CaHf4S8 (space group R-3m) by DFT (PBEsol) => density of electronic states g(E) within roughly 0.4 eV on either side of the Fermi level 0.303 states/eV per atom
antifluorite magnesium methanide (111) surface, 15.7 Å slab by GW (G₀W₀@r2SCAN) => theoretical E<sub>g</sub> 1.7 eV
ZrZn3 (space group P63/mmc), Sc substituting for Zr, 1 in 6 by DFT (PBEsol) => density of electronic states g(E) within roughly 0.4 eV on either side of the Fermi level 0.402 states/eV per atom
SnReMo<sub>2</sub>S<sub>8</sub> (space group Imm2, no. 44), Fe-for-Mo substitution (Fe<sub>Mo</sub>), 1 of 4 replaced by r2SCAN+rVV10 => lattice constant a 3.214 angstrom, unit-cell edge length b 24.16 angstrom, unit-cell parameter c 5.863 angstrom, doped-site bond distance d<sub>avg</sub>, averaged over the 6 nearest neighbours 2.320 angstrom, volume change per atom -0.731 %
Cu<sub>6</sub>Co<sub>8</sub>RuFe (space group Fmmm, no. 69) by SOGGA => theoretical E<sub>g</sub> 0.0 eV
Ga3NAsSb (space group Imm2), (100) surface, 5.6 Å film by HSE06 hybrid DFT => theoretical E<sub>g</sub> 0.3 eV
Sr2AgGeSi2 (space group Fmmm), neutral Ge-on-Si antisite, 24-atom cell, from the pure elements by rMS-RPBEl (remark: doubtful: it includes the strain energy of another functional's geometry) => ΔE<sub>f</sub> -0.2 eV
Sn<sub>3</sub>Mg<sub>6</sub>Ba<sub>2</sub> (space group P-62m, no. 189) by r2SCAN meta-GGA => enthalpy of formation -0.4 eV per atom
InCu<sub>4</sub>Sc (space group F-43m, no. 216), Ag-for-Cu substitution (Ag<sub>Cu</sub>), 1 of 16 replaced by r2SCAN meta-GGA => density of electronic states g(E) within roughly 0.4 eV on either side of the Fermi level 0.205 states/eV per atom
Na<sub>2</sub>KP (110) surface (space group Fm-3m, no. 225), 7.6 Å slab by DFT-LDA (remark: doubtful: the gap is so narrow that the bands may be crossed or inverted) => theoretical E<sub>g</sub> 0.1 eV
TaHf<sub>2</sub>S<sub>3</sub>Te<sub>3</sub>, Bi-for-Te substitution (Bi<sub>Te</sub>) (site 2 of 3) in a sheet, 1 of 9 replaced by DFT (PBEsol) (remark: doubtful) => work function φ 4.6 eV
alpha-PbO2-type magnesium difluoride, Ag-for-Mg substitution (Ag<sub>Mg</sub>), 1 of 8 replaced by HSE06 hybrid DFT => lattice constant a 4.628 angstrom, unit-cell edge length b 5.612 angstrom, unit-cell parameter c 5.195 angstrom, doped-site bond distance d<sub>avg</sub>, averaged over the 6 nearest neighbours 2.183 angstrom, volume change per atom 4.256 %
LuCuIn (space group P-62m), (10-10) surface, 6.3 Å film by HSE06 hybrid DFT (remark: doubtful: it includes the strain energy of another functional's geometry) => E<sub>surf</sub> 1.5 J m-2
ordered ZnS<sub>0.8</sub>Te<sub>0.2</sub> (space group I-4, no. 82) by HSE06 hybrid DFT => theoretical minimum direct band gap 2.867 eV
MoW<sub>3</sub>Se<sub>6</sub>Te<sub>2</sub> (space group Cm, no. 8), I-for-Te substitution (I<sub>Te</sub>), 1 of 4 replaced by HSE06 hybrid DFT => theoretical largest E<sub>g</sub> near the Fermi energy 1.234 eV, theoretical E<sub>LUMO</sub> − E<sub>HOMO</sub> 0.000 eV
Ga<sub>3</sub>In<sub>2</sub>As<sub>2</sub>Sb<sub>3</sub> (100) surface (space group Imm2, no. 44), 8.6 Å slab by r2SCAN meta-GGA => theoretical E<sub>g</sub> 0.7 eV
Al<sub>3</sub>RhCa<sub>2</sub> (space group R-3m, no. 166), Ta-for-Ca substitution (Ta<sub>Ca</sub>), 1 of 8 replaced by r2SCAN meta-GGA => energy of substitution 1.2 eV
Mn2FeMoO6 (space group R3), N substituting for O (site 1 of 2), 1 in 24 by DFT (PBEsol) => density of electronic states g(E) within roughly 0.4 eV on either side of the Fermi level 0.581 states/eV per atom, spin polarization around the Fermi energy -38.38 %, total magnetic moment per cell 36.11 μB, maximum spin magnetic moment on a single atom 3.540 μB
PdZn7 (space group Fm-3m), neutral Zn vacancy (next to 2 Pd and 10 Zn), 32-atom cell by HSE06 hybrid DFT => density of electronic states g(E) within roughly 0.4 eV on either side of the Fermi level 0.203 states/eV per atom
PdCoCaGe<sub>2</sub> (space group I-4m2, no. 119) by r2SCAN+rVV10 => density of electronic states g(E) within roughly 0.4 eV on either side of the Fermi level 0.494 states/eV per atom, spin polarization around the Fermi energy -3.68 %, maximum spin magnetic moment on a single atom 1.305 μB
TiHf<sub>2</sub>Zr<sub>3</sub>GeSi<sub>2</sub> (space group Amm2, no. 38) by MS-B86bl => density of electronic states g(E) within roughly 0.4 eV on either side of the Fermi level 0.659 states/eV per atom
cadmium(II) iodide, sheet by r2SCAN meta-GGA => lattice constant a 4.288 angstrom, separation of the outermost nuclei along the surface normal 3.428 angstrom
In4GaPSb4 (space group Cm) by HISS => theoretical E<sub>g</sub> 0.6 eV
FeAgF<sub>4</sub> (space group Cmcm, no. 63), Ru-for-Fe substitution (Ru<sub>Fe</sub>), 1 of 6 replaced by r2SCAN meta-GGA (remark: not the ground state) => total magnetic moment per cell 26 μB, maximum spin magnetic moment on a single atom 4.140 μB
RbTlAu2I4 (space group I222) by DFT (PBEsol) => Debye temperature Θ<sub>D</sub> from the average sound velocity 69.25 K
Fe2Al (space group P-3m1), (0001) surface, 10.2 Å film by DFT-LDA => work function φ 4.2 eV
AlInSc<sub>2</sub>N<sub>4</sub> (space group P4/mmm, no. 123), neutral In monovacancy (V<sub>In</sub>), 32-atom supercell, elemental reference states by r2SCAN meta-GGA => ΔE<sub>f</sub> 4.4 eV
MoTi<sub>2</sub>HfN<sub>4</sub> (space group P-3m1, no. 164) by PET-OMAD-S (machine-learned potential) => V/N 10 Å³ per atom
GaCoMn<sub>2</sub> (space group F-43m, no. 216), Ti-for-Co substitution (Ti<sub>Co</sub>), with 25% titanium by LAK (remark: doubtful) => density of electronic states g(E) within roughly 0.4 eV on either side of the Fermi level 0.636 states/eV per atom, spin polarization around the Fermi energy -42.32 %, total magnetic moment per cell 29.36 μB, maximum spin magnetic moment on a single atom 3.607 μB
Ca<sub>4</sub>GeS<sub>5</sub> (100) surface (space group I4, no. 79), 17.7 Å slab by DFT (PBEsol) => theoretical E<sub>g</sub> 1.8 eV
Bi<sub>3</sub>Sn<sub>3</sub>Cu<sub>5</sub>Au (space group P3m1, no. 156), neutral native Au interstitial (Au<sub>i</sub>), 36-site supercell by DFT (PBEsol) => density of electronic states g(E) within roughly 0.4 eV on either side of the Fermi level 0.373 states/eV per atom
FeLiCl<sub>4</sub> (space group I-4, no. 82) by r2SCAN meta-GGA => theoretical largest E<sub>g</sub> near the Fermi energy 2.045 eV, theoretical E<sub>LUMO</sub> − E<sub>HOMO</sub> 2.045 eV